Compound & System & Method & Remark & Result \\
\hline
ZrO$_2$ in the monoclinic P21/c phase, Gd substituting on 12.5% of cation sites and F on 6.25% of anion sites & stress-free, Zr$_{28}$Gd$_4$O$_{60}$F$_4$ SQS supercell, one configuration & r2SCAN+rVV10 & - & average Bader charge per Gd atom 2.22 e; average Bader charge per Zr atom 2.68 e; average Bader charge per O atom -1.35 e; average Bader charge per F atom -0.81 e \\
tetragonal (P42/nmc) phase of Hf$_{0.5}$Zr$_{0.5}$O$_2$ doped with Gd on 12.5% of cation sites, with 3.12% of the O sites vacant for charge compensation & film constrained in plane to the (001) net of the polar phase, biaxially strained by -2%, own lowest-energy orientation, alloy modeled by one Hf$_{14}$Zr$_{14}$Gd$_4$O$_{62}$ SQS & r2SCAN+rVV10 & the tetragonal cell is distorted, and is tetragonal only on average; nearer to cubic than to tetragonal & average Bader charge per Gd atom 2.21 e; average Bader charge per Hf atom 2.72 e; average Bader charge per Zr atom 2.69 e; average Bader charge per O atom -1.36 e \\
monoclinic (P21/c) ZrO2 with Gd on 6.25% of the cation sites, Si on 3.12% of the cation sites and compensating vacancies on 1.56% of the O sites & stress-free, one quasi-random Zr29Gd2SiO63 cell & r2SCAN+rVV10 & - & average Bader charge per Gd atom 2.20 e; average Bader charge per Zr atom 2.68 e; average Bader charge per Si atom 3.30 e; average Bader charge per O atom -1.36 e \\
Gd,Nb co-doped antipolar orthorhombic Pbca ZrO$_2$ with 12.5% Gd and 12.5% Nb on the cation sites & stress-free, Zr$_{24}$Gd$_4$Nb$_4$O$_{64}$ SQS supercell, one configuration & r2SCAN+rVV10 & - & average Bader charge per Gd atom 2.20 e; average Bader charge per Zr atom 2.69 e; average Bader charge per Nb atom 2.87 e; average Bader charge per O atom -1.32 e \\
tetragonal (P42/nmc) phase of Hf$_{0.5}$Zr$_{0.5}$O$_2$ doped with Gd on 6.25% of cation sites, with 1.56% of the O sites vacant for charge compensation & film constrained in plane to the (111) net of the polar phase, biaxially strained by 0%, own lowest-energy orientation, alloy modeled by one Hf$_{15}$Zr$_{15}$Gd$_2$O$_{63}$ SQS & r2SCAN+rVV10 & the tetragonal cell is distorted, and is tetragonal only on average & average Bader charge per Gd atom 2.22 e; average Bader charge per Hf atom 2.73 e; average Bader charge per Zr atom 2.70 e; average Bader charge per O atom -1.36 e \\
HfO$_2$ in the polar orthorhombic Pca2_1 structure with Gd replacing 3.12% and Sc replacing 3.12% of the cations, charge-balanced by vacancies on 1.56% of the O sites & stress-free, Hf$_{30}$GdScO$_{63}$ SQS supercell, one configuration & r2SCAN+rVV10 & - & average Bader charge per Gd atom 2.21 e; average Bader charge per Hf atom 2.73 e; average Bader charge per Sc atom 2.10 e; average Bader charge per O atom -1.37 e \\
monoclinic (P21/c) ZrO2 with Gd on 12.5% of the cation sites, Ge on 6.25% of the cation sites and compensating vacancies on 3.12% of the O sites & stress-free, one quasi-random Zr26Gd4Ge2O62 cell & r2SCAN+rVV10 & - & average Bader charge per Gd atom 2.20 e; average Bader charge per Zr atom 2.67 e; average Bader charge per Ge atom 2.55 e; average Bader charge per O atom -1.34 e \\
tetragonal HfO$_2$:Gd,Ta (P42/nmc, 3.12% Gd and 3.12% Ta relative to all cations) & stress-free, Hf$_{30}$GdTaO$_{64}$ SQS supercell, one configuration & r2SCAN+rVV10 & - & average Bader charge per Gd atom 2.22 e; average Bader charge per Hf atom 2.74 e; average Bader charge per Ta atom 3.01 e; average Bader charge per O atom -1.37 e \\
Hf$_{0.5}$Zr$_{0.5}$O$_2$ in the monoclinic P21/c phase, Gd substituting on 6.25% of cation sites and F on 3.12% of anion sites & stress-free, Hf$_{15}$Zr$_{15}$Gd$_2$O$_{62}$F$_2$ SQS supercell, one configuration & r2SCAN+rVV10 & - & average Bader charge per Gd atom 2.21 e; average Bader charge per Hf atom 2.72 e; average Bader charge per Zr atom 2.69 e; average Bader charge per O atom -1.35 e; average Bader charge per F atom -0.81 e \\
gadolinium-doped ZrO$_2$, antipolar orthorhombic phase (Pbca), 6.25% of cation sites doped, 1.56% of oxygen sites vacant as compensation & stress-free, Zr$_{30}$Gd$_2$O$_{63}$ SQS supercell, one configuration & r2SCAN+rVV10 & - & average Bader charge per Gd atom 2.19 e; average Bader charge per Zr atom 2.69 e; average Bader charge per O atom -1.35 e \\
polar orthorhombic (Pca21) ZrO2 with Gd on 6.25% of the cation sites and compensating vacancies on 1.56% of the O sites & clamped to the polar phase's (111) plane at 0% biaxial strain, in its own lowest orientation, one quasi-random Zr30Gd2O63 cell & r2SCAN+rVV10 & - & average Bader charge per Gd atom 2.21 e; average Bader charge per Zr atom 2.69 e; average Bader charge per O atom -1.35 e \\
dual cation-doped m-HfO$_2$ (P21/c) with Gd on 6.25% and Ce on 3.12% of cation sites and charge-compensating vacancies on 1.56% of O sites & stress-free, Hf$_{29}$Gd$_2$CeO$_{63}$ SQS supercell, one configuration & r2SCAN+rVV10 & - & average Bader charge per Gd atom 2.20 e; average Bader charge per Hf atom 2.72 e; average Bader charge per Ce atom 2.38 e; average Bader charge per O atom -1.36 e \\